- amorphous indium gallium zinc oxide with an atomic ratio of In:Ga:Zn = 3:2:1, O atom (bonded to 2 Ga and 1 Zn; 3.41 Å from the defect) at an O vacancy holding two H (charge +2; as one H on metal and a hydroxyl; the missing O was bonded to 2 In, 1 Ga and 1 Zn; nearest metals Zn at 1.8 Å, Ga at 1.9 Å, In at 2.8 Å, In at 2.8 Å and In at 3.2 Å): LAK on r²SCAN geometries (remark: such values missed their lab check; a learned potential made the glass; the sign means little, as η is near 1) ¹⁷O quadrupolar coupling constant C_Q 4.54 MHz
- a-GaZnO (Ga:Zn = 2:1), O atom (bonded to 3 Ga; 3.80 Å from the defect) at interstitial H (charge +1; as a hydroxyl; nearest metals Ga at 2.2 Å, Ga at 2.4 Å, Ga at 2.6 Å, Ga at 3.1 Å and Zn at 3.3 Å): r²SCAN (remark: such values missed their lab check; a learned potential made the glass) ¹⁷O quadrupolar coupling constant C_Q 5.90 MHz, EFG asymmetry parameter η 0.23
- a-InZnO (In:Zn = 1:2), O atom (bonded to 4 Zn; 3.28 Å from the defect) at an O vacancy (charge +2; the missing O was bonded to 2 In and 2 Zn; nearest metals Zn at 2.3 Å, Zn at 2.3 Å, In at 2.7 Å, In at 3.0 Å and Zn at 3.0 Å): LAK on r²SCAN geometries (remark: such values missed their lab check; a learned potential made the glass) ¹⁷O quadrupolar coupling constant C_Q -3.09 MHz
- amorphous indium gallium zinc oxide with an atomic ratio of In:Ga:Zn = 1:3:2, O atom (bonded to 2 Ga and 1 Zn; 2.88 Å from the defect) at an O vacancy holding one H (charge -1; as H on metal; the missing O was bonded to 2 Ga and 1 Zn; nearest metals Ga at 1.6 Å, Zn at 1.7 Å, Ga at 1.9 Å, Ga at 2.9 Å and Zn at 3.4 Å): LAK on r²SCAN geometries (remark: such values missed their lab check; a learned potential made the glass; it may ionize in a larger cell; metals trap two of the electrons, and in HSE06 such forms are almost never as stable as charge +1) ¹⁷O quadrupolar coupling constant C_Q 5.58 MHz
- amorphous indium gallium zinc oxide with an atomic ratio of In:Ga:Zn = 2:1:2, O atom (bonded to 1 In, 1 Ga and 1 Zn; 3.00 Å from the defect) at an O vacancy holding two H (charge +2; as one H on metal and a hydroxyl; the missing O was bonded to 1 In, 1 Ga and 1 Zn; nearest metals Ga at 1.7 Å, In at 2.3 Å, Zn at 2.4 Å, In at 3.3 Å and Zn at 3.4 Å): r²SCAN (remark: such values missed their lab check; a learned potential made the glass) ¹⁷O quadrupolar coupling constant C_Q 3.98 MHz, EFG asymmetry parameter η 0.30
- amorphous indium gallium zinc oxide with an atomic ratio of In:Ga:Zn = 10:1:1, O atom (bonded to 2 In, 1 Ga and 1 Zn at 1.87 to 2.55 Å), no defects, quench #7: r²SCAN with semicore states (remark: such values missed their lab check; a learned potential made the glass) ¹⁷O quadrupolar coupling constant C_Q -1.63 MHz
- amorphous indium gallium zinc oxide with an atomic ratio of In:Ga:Zn = 2:1:3, O atom (bonded to 1 In, 1 Ga and 2 Zn; 3.38 Å from the defect) at an O vacancy (charge +2; the missing O was bonded to 1 Ga and 3 Zn; nearest metals Zn at 2.2 Å, Ga at 2.2 Å, Zn at 2.2 Å, Zn at 2.6 Å and Ga at 3.2 Å): HSE06 on r²SCAN geometries (remark: such values missed their lab check; a learned potential made the glass; includes a lasting rearrangement of the glass; the sign means little, as η is near 1) ¹⁷O quadrupolar coupling constant C_Q 3.01 MHz
- a-InZnO (In:Zn = 2:1), O atom (bonded to 3 In and 1 Zn; 3.95 Å from the defect) at an O vacancy (charge 0; the missing O was bonded to 3 In; nearest metals In at 1.6 Å, In at 2.0 Å, In at 2.1 Å, Zn at 3.6 Å and Zn at 3.6 Å): HSE06 on r²SCAN geometries (remark: such values missed their lab check; a learned potential made the glass) ¹⁷O quadrupolar coupling constant C_Q 5.56 MHz
- amorphous In-Ga-Zn oxide (In:Ga:Zn = 3:1:1), O atom (bonded to 3 In at 2.03 to 2.10 Å), defect-free, quenched sample 8: LAK on r²SCAN geometries (remark: such values missed their lab check; a learned potential made the glass) ¹⁷O quadrupolar coupling constant C_Q 3.80 MHz
- a-InGaO (In:Ga = 1:5), O atom (bonded to 3 Ga; 2.70 Å from the defect) at an O vacancy holding two H (charge 0; as two H on metals; the missing O was bonded to 3 Ga; nearest metals Ga at 1.9 Å, Ga at 2.0 Å, Ga at 2.1 Å, Ga at 3.7 Å and Ga at 3.9 Å): r²SCAN (remark: such values missed their lab check; a learned potential made the glass) ¹⁷O quadrupolar coupling constant C_Q 6.00 MHz, EFG asymmetry parameter η 0.33
- amorphous indium gallium zinc oxide with an atomic ratio of In:Ga:Zn = 1:3:6, O atom (bonded to 2 In and 2 Zn; 2.80 Å from the defect) at an O vacancy holding one H (charge -1; as H on metal; the missing O was bonded to 3 In and 1 Zn; nearest metals In at 2.1 Å, Zn at 2.3 Å, In at 2.4 Å, In at 2.4 Å and In at 3.1 Å): LAK on r²SCAN geometries (remark: such values missed their lab check; a learned potential made the glass; it may ionize in a larger cell; metals trap two of the electrons, and in HSE06 such forms are almost never as stable as charge +1) ¹⁷O quadrupolar coupling constant C_Q 3.08 MHz
- amorphous In-Ga oxide (In:Ga = 2:1), O atom (bonded to 3 In and 1 Ga; 2.90 Å from the defect) at an O vacancy holding one H (charge +1; as H on metal; the missing O was bonded to 2 In and 1 Ga; nearest metals Ga at 1.9 Å, In at 2.1 Å, In at 2.7 Å, In at 3.3 Å and In at 3.5 Å): HSE06 on r²SCAN geometries (remark: such values missed their lab check; a learned potential made the glass; the sign means little, as η is near 1) ¹⁷O quadrupolar coupling constant C_Q -1.38 MHz
- amorphous InGaZnO4 (a-InGaZnO4), O atom (bonded to 3 In and 1 Zn; 3.48 Å from the defect) at an O vacancy with one H 3.5 Å away (charge -1; as H on metal; the missing O was bonded to 3 In and 1 Ga; the metals nearest to the vacant site are In at 1.6 Å, In at 1.8 Å, In at 2.2 Å, Zn at 3.5 Å and Ga at 3.6 Å): HSE06 on r²SCAN geometries (remark: such values missed their lab check; a learned potential made the glass; metals trap two of the electrons, and in HSE06 such forms are almost never as stable as charge +1) ¹⁷O quadrupolar coupling constant C_Q 1.98 MHz
- amorphous indium gallium zinc oxide with an atomic ratio of In:Ga:Zn = 1:4:1, O atom (bonded to 1 In, 1 Ga and 1 Zn; 1.52 Å from the defect) at interstitial H (charge +1; as a hydroxyl; nearest metals Ga at 2.3 Å, In at 2.5 Å, In at 2.5 Å, Ga at 2.6 Å and Ga at 2.8 Å): LAK on r²SCAN geometries (remark: such values missed their lab check; a learned potential made the glass) ¹⁷O quadrupolar coupling constant C_Q 3.18 MHz
- a-GaZnO (Ga:Zn = 5:1), O atom (bonded to 3 Ga at 1.84 to 2.02 Å), no defects, quench #5: LAK on r²SCAN geometries (remark: such values missed their lab check; a learned potential made the glass) ¹⁷O quadrupolar coupling constant C_Q 4.16 MHz
- amorphous In-Ga oxide (In:Ga = 3:1), O atom (bonded to 2 In and 1 Ga; 3.49 Å from the defect) at an O vacancy (charge +2; the missing O was bonded to 3 In; nearest metals In at 2.2 Å, In at 2.3 Å, In at 2.4 Å, Ga at 3.6 Å and Ga at 3.8 Å): HSE06 on r²SCAN geometries (remark: such values missed their lab check; a learned potential made the glass; includes a lasting rearrangement of the glass) ¹⁷O quadrupolar coupling constant C_Q 4.20 MHz